Computed values

AgC3N2H6S (space group P-1)
functional: r²SCAN+rVV10
hole effective mass at 17° from the a axis: 2.4 m_e
m*h (6° off [011]): 5.1 m_e
m*h (19° off [01−1]): 14 m_e

In4ZnMg4 (space group I4/mmm)
functional: r²SCAN
modulus of rigidity (G): 7.9 GPa
Young's modulus: 22.4 GPa
Poisson's ratio ν: 0.42
mass density: 5.19 g/cc
K: 47.6 GPa
elastic anisotropy (universal index): 3.6

Sc4SnO (space group C2/c)
functional: r²SCAN
maximum ρλ over the transport axes: 116 ×10⁻¹⁶ Ω m²

TiGaMgO4 (space group P4122)
functional: r²SCAN+U
Vzz(Mg): 0.29 ×10²¹ V/m²
EFG asymmetry parameter η at the Mg site: 0.57
modulus of the magnesium nuclear quadrupole coupling e²Qq/h: 1.38 MHz
position of the highest-frequency peak in the magnesium NQR spectrum: 0.392 MHz
Vzz(Ga): -1.37 ×10²¹ V/m²
EFG asymmetry parameter η at the Ga site: 0.99